First-principles data

[the study of doping limits (r2SCAN, against HSE06's band edges)] chalcopyrite magnesium silicon phosphide: n-type doping limit below the conduction-band bottom = -0.44 eV, p-type doping limit above the valence-band top = 0.30 eV